Simulation summary

- (101) surface of α-cristobalite SiO$_{2}$ with 4.9 Q³ silanols/nm², band of the symmetric Si-C stretch of CH3 bonded to Si (mixed with the symmetric Si-O stretch of O bonded to two Si; one mode per cell) at the reacting site before the step O-SiMe3* + Al2Me6 → O-Al2Me5* + SiMe4 (earlier: SiMe3(NMe2) binds at O-H and loses NMe2 as HNMe2), cell covering 1.6 square nanometres: r2SCAN+rVV10 mean length of the stretching bonds 1.860 Å, Cartesian force constant between the bond's two atoms (along the bond) 15.3 eV/Å²